Calculated properties

With r2SCAN+rVV10, we obtain for C₂₂H₁₄N₂ (space group P1̄, #2) a V_zz(N) of -9.54 ×10²¹ V/m², an electric field gradient asymmetry η at the nitrogen nucleus of 0.32, an absolute value of the nuclear quadrupole coupling constant of nitrogen of 4.71 MHz and a position of the highest-frequency peak in the nitrogen NQR spectrum of 3.91 MHz. Calculations on Ge₄SiSe₆ (space group Cc, #9) with r2SCAN+rVV10 yield a V_zz(Si) of -1.73 ×10²¹ V/m² and an electric field gradient asymmetry η at the silicon nucleus of 0.27. Calculations on Ta₂NbAu (space group P4/mmm, #123) with r2SCAN yield a V_zz(Ta) of 8.06 ×10²¹ V/m², an electric field gradient asymmetry η at the tantalum nucleus of 0.00, an absolute value of the nuclear quadrupole coupling constant of tantalum of 618 MHz, a position of the highest-frequency peak in the tantalum NQR spectrum of 132 MHz, a V_zz(Nb) of 8.50 ×10²¹ V/m² and an electric field gradient asymmetry η at the niobium nucleus of 0.00. With r2SCAN+rVV10, we obtain for KPdUSe₃ (space group Cmcm, #63) a V_zz(K) of -0.51 ×10²¹ V/m², an electric field gradient asymmetry η at the potassium nucleus of 0.39, an absolute value of the nuclear quadrupole coupling constant of potassium of 0.751 MHz and a position of the highest-frequency peak in the potassium NQR spectrum of 0.385 MHz. Calculations on AgZn₂AlO₄ (space group I4̄2m, #121) with r2SCAN yield a V_zz(Ag) of 6.49 ×10²¹ V/m², an electric field gradient asymmetry η at the silver nucleus of 0.00, a V_zz(Zn) of 4.29 ×10²¹ V/m², an electric field gradient asymmetry η at the zinc nucleus of 0.00, an absolute value of the nuclear quadrupole coupling constant of zinc of 12.6 MHz and a position of the highest-frequency peak in the zinc NQR spectrum of 3.79 MHz. With r2SCAN+rVV10, we obtain for C₁₀H₈F₃NO₃S (space group P2₁, #4) a V_zz(N) of -9.81 ×10²¹ V/m², an electric field gradient asymmetry η at the nitrogen nucleus of 0.22, an absolute value of the nuclear quadrupole coupling constant of nitrogen of 4.85 MHz, a position of the highest-frequency peak in the nitrogen NQR spectrum of 3.91 MHz, a V_zz(S) of -20.3 ×10²¹ V/m² and an electric field gradient asymmetry η at the sulfur nucleus of 0.36. Calculations on La₄O₄ICl₃ (space group P4mm, #99) with r2SCAN+rVV10 yield a V_zz(I) of 3.06 ×10²¹ V/m², an electric field gradient asymmetry η at the iodine nucleus of 0.00, an absolute value of the nuclear quadrupole coupling constant of iodine of 51.0 MHz and a position of the highest-frequency peak in the iodine NQR spectrum of 15.3 MHz. With r2SCAN, we obtain for Na2LiAs2 (space group C2/m) a V_zz(Li) of -0.06 ×10²¹ V/m², an electric field gradient asymmetry η at the lithium nucleus of 0.14, an absolute value of the nuclear quadrupole coupling constant of lithium of 0.060 MHz and a position of the highest-frequency peak in the lithium NQR spectrum of 0.030 MHz. Calculations on LuRuH₄ (space group Ama2, #40) with r2SCAN yield a V_zz(Lu) of 6.12 ×10²¹ V/m², an electric field gradient asymmetry η at the lutetium nucleus of 1, an absolute value of the nuclear quadrupole coupling constant of lutetium of 517 MHz, a position of the highest-frequency peak in the lutetium NQR spectrum of 98.9 MHz, a V_zz(Ru) of 2.51 ×10²¹ V/m² and an electric field gradient asymmetry η at the ruthenium nucleus of 0.03. With r2SCAN, we obtain for NiRh₄Ga₅ (space group P4/mmm, #123) a V_zz(Ni) of 0.13 ×10²¹ V/m², an electric field gradient asymmetry η at the nickel nucleus of 0.00, an absolute value of the nuclear quadrupole coupling constant of nickel of 0.507 MHz and a position of the highest-frequency peak in the nickel NQR spectrum of 0.254 MHz. Calculations on Hf₃Zr₃FeAl₂ (space group P6̄2m, #189) with r2SCAN yield a V_zz(Hf) of -22.1 ×10²¹ V/m², an electric field gradient asymmetry η at the hafnium nucleus of 0.39, an absolute value of the nuclear quadrupole coupling constant of hafnium of 1800 MHz, a position of the highest-frequency peak in the hafnium NQR spectrum of 380 MHz, a V_zz(Zr) of 2.09 ×10²¹ V/m² and an electric field gradient asymmetry η at the zirconium nucleus of 0.26. Calculations on La₂MnPt₄Ge₃ (space group P4̄m2, #115) with r2SCAN yield a V_zz(La) of 2.68 ×10²¹ V/m², an electric field gradient asymmetry η at the lanthanum nucleus of 0.65, an absolute value of the nuclear quadrupole coupling constant of lanthanum of 13.4 MHz, a position of the highest-frequency peak in the lanthanum NQR spectrum of 2.74 MHz, a V_zz(Mn) of 3.14 ×10²¹ V/m² and an electric field gradient asymmetry η at the manganese nucleus of 0.00. With r2SCAN, we obtain for HfIr2Si2 (space group P4/nmm) a V_zz(Hf) of 13.3 ×10²¹ V/m², an electric field gradient asymmetry η at the hafnium nucleus of 0.00, an absolute value of the nuclear quadrupole coupling constant of hafnium of 1085 MHz and a position of the highest-frequency peak in the hafnium NQR spectrum of 233 MHz. With r2SCAN+rVV10, we obtain for Ag3ThI2Br6 (space group C2/m) a V_zz(Th) of 9.39 ×10²¹ V/m², an electric field gradient asymmetry η at the thorium nucleus of 0.26, an absolute value of the nuclear quadrupole coupling constant of thorium of 706 MHz, a position of the highest-frequency peak in the thorium NQR spectrum of 209 MHz, a V_zz(I) of -47.3 ×10²¹ V/m² and an electric field gradient asymmetry η at the iodine nucleus of 0.57. Calculations on YOS (space group Cmce, #64) with r2SCAN yield a V_zz(S) of 25.2 ×10²¹ V/m², an electric field gradient asymmetry η at the sulfur nucleus of 0.05, an absolute value of the nuclear quadrupole coupling constant of sulfur of 42.2 MHz and a position of the highest-frequency peak in the sulfur NQR spectrum of 21.1 MHz. Calculations on CoAlO₃ (space group R3̄, #148) with r2SCAN+U yield a V_zz(Co) of 0.46 ×10²¹ V/m², an electric field gradient asymmetry η at the cobalt nucleus of 0.00, an absolute value of the nuclear quadrupole coupling constant of cobalt of 4.72 MHz, a position of the highest-frequency peak in the cobalt NQR spectrum of 1.01 MHz, a V_zz(Al) of 0.72 ×10²¹ V/m² and an electric field gradient asymmetry η at the aluminum nucleus of 0.00. Calculations on C₁₁H₁₄Cl₃NO₆ (space group P2₁, #4) with r2SCAN+rVV10 yield a V_zz(N) of -7.20 ×10²¹ V/m², an electric field gradient asymmetry η at the nitrogen nucleus of 0.37, an absolute value of the nuclear quadrupole coupling constant of nitrogen of 3.56 MHz and a position of the highest-frequency peak in the nitrogen NQR spectrum of 3.00 MHz. Calculations on Hf₄GaC₂Te (space group P6̄m2, #187) with r2SCAN yield a V_zz(Te) of 16.1 ×10²¹ V/m² and an electric field gradient asymmetry η at the tellurium nucleus of 0.00. Calculations on CsLiNbCl6 (space group P-31c) with r2SCAN+rVV10 yield a V_zz(Cs) of -6.42 ×10²¹ V/m², an electric field gradient asymmetry η at the cesium nucleus of 0.00, an absolute value of the nuclear quadrupole coupling constant of cesium of 0.533 MHz, a position of the highest-frequency peak in the cesium NQR spectrum of 0.114 MHz, a V_zz(Li) of 0.00 ×10²¹ V/m² and a V_zz(Nb) of -16.4 ×10²¹ V/m². With r2SCAN+U+rVV10, we obtain for Cs2VI2Cl4 (space group Immm) a V_zz(Cs) of 3.61 ×10²¹ V/m², an electric field gradient asymmetry η at the cesium nucleus of 0.27, an absolute value of the nuclear quadrupole coupling constant of cesium of 0.299 MHz, a position of the highest-frequency peak in the cesium NQR spectrum of 0.064 MHz, a V_zz(V) of 7.39 ×10²¹ V/m² and an electric field gradient asymmetry η at the vanadium nucleus of 0.48. Calculations on Fr2KAs (space group P63/mmc) with r2SCAN+rVV10 yield a V_zz(As) of 3.05 ×10²¹ V/m², an electric field gradient asymmetry η at the arsenic nucleus of 0.00, an absolute value of the nuclear quadrupole coupling constant of arsenic of 22.9 MHz and a position of the highest-frequency peak in the arsenic NQR spectrum of 11.5 MHz. With r2SCAN, we obtain for Sc3Rh4Al (space group R-3m) a V_zz(Al) of -0.16 ×10²¹ V/m², an electric field gradient asymmetry η at the aluminum nucleus of 0.00, an absolute value of the nuclear quadrupole coupling constant of aluminum of 0.550 MHz and a position of the highest-frequency peak in the aluminum NQR spectrum of 0.165 MHz. Calculations on Ag2CdSnSe4 (space group I-42m) with r2SCAN+rVV10 yield a V_zz(Se) of 25.9 ×10²¹ V/m² and an electric field gradient asymmetry η at the selenium nucleus of 0.46. With r2SCAN+U, we obtain for TiSn₂V₃(PO₄)₆ (space group P1, #1) a V_zz(Ti) of 1.37 ×10²¹ V/m², an electric field gradient asymmetry η at the titanium nucleus of 0.62, an absolute value of the nuclear quadrupole coupling constant of titanium of 8.16 MHz and a position of the highest-frequency peak in the titanium NQR spectrum of 1.68 MHz. With r2SCAN, we obtain for Sc₂ZrInO (space group P4/mmm, #123) a V_zz(Sc) of 3.32 ×10²¹ V/m², an electric field gradient asymmetry η at the scandium nucleus of 0.63, an absolute value of the nuclear quadrupole coupling constant of scandium of 17.7 MHz, a position of the highest-frequency peak in the scandium NQR spectrum of 3.63 MHz, a V_zz(Zr) of -1.16 ×10²¹ V/m² and an electric field gradient asymmetry η at the zirconium nucleus of 0.00. With r2SCAN, we obtain for Hf2FeCo (space group P4/mmm) a V_zz(Hf) of 2.75 ×10²¹ V/m², an electric field gradient asymmetry η at the hafnium nucleus of 0.77, an absolute value of the nuclear quadrupole coupling constant of hafnium of 224 MHz, a position of the highest-frequency peak in the hafnium NQR spectrum of 45.1 MHz, a V_zz(Fe) of -0.76 ×10²¹ V/m² and an electric field gradient asymmetry η at the iron nucleus of 0.00. With r2SCAN, we obtain for CaRh₂Ga₂ (space group P4/nmm, #129) a V_zz(Ca) of -0.10 ×10²¹ V/m², an electric field gradient asymmetry η at the calcium nucleus of 0.00, an absolute value of the nuclear quadrupole coupling constant of calcium of 0.099 MHz and a position of the highest-frequency peak in the calcium NQR spectrum of 0.021 MHz. With r2SCAN+rVV10, we obtain for ordered Rb₀.₅K₁.₅Te (space group P4̄m2, #115) a V_zz(Rb) of -0.43 ×10²¹ V/m², an electric field gradient asymmetry η at the rubidium nucleus of 0.00, an absolute value of the nuclear quadrupole coupling constant of rubidium of 1.40 MHz, a position of the highest-frequency peak in the rubidium NQR spectrum of 0.699 MHz, a V_zz(Te) of 2.42 ×10²¹ V/m² and an electric field gradient asymmetry η at the tellurium nucleus of 1. With r2SCAN+rVV10, we obtain for TlLaTiO₄ (space group P4/nmm, #129) a V_zz(Ti) of 2.55 ×10²¹ V/m², an electric field gradient asymmetry η at the titanium nucleus of 0.00, an absolute value of the nuclear quadrupole coupling constant of titanium of 15.2 MHz and a position of the highest-frequency peak in the titanium NQR spectrum of 3.26 MHz. Calculations on VAgAu2 (space group P4/mmm) with r2SCAN yield a V_zz(V) of -0.75 ×10²¹ V/m², an electric field gradient asymmetry η at the vanadium nucleus of 0.00, an absolute value of the nuclear quadrupole coupling constant of vanadium of 0.941 MHz, a position of the highest-frequency peak in the vanadium NQR spectrum of 0.202 MHz, a V_zz(Ag) of 2.20 ×10²¹ V/m² and an electric field gradient asymmetry η at the silver nucleus of 0.00. With r2SCAN+rVV10, we obtain for NaInSeS (space group I2₁2₁2₁, #24) a V_zz(Na) of 1.03 ×10²¹ V/m², an electric field gradient asymmetry η at the sodium nucleus of 0.61, an absolute value of the nuclear quadrupole coupling constant of sodium of 2.58 MHz, a position of the highest-frequency peak in the sodium NQR spectrum of 1.37 MHz, a V_zz(In) of 6.41 ×10²¹ V/m² and an electric field gradient asymmetry η at the indium nucleus of 0.29. Calculations on Hf₃Zr₂Sn (space group Cmmm, #65) with r2SCAN yield a V_zz(Zr) of 3.64 ×10²¹ V/m², an electric field gradient asymmetry η at the zirconium nucleus of 0.74, an absolute value of the nuclear quadrupole coupling constant of zirconium of 15.5 MHz, a position of the highest-frequency peak in the zirconium NQR spectrum of 4.28 MHz, a V_zz(Sn) of 1.36 ×10²¹ V/m² and an electric field gradient asymmetry η at the tin nucleus of 0.38.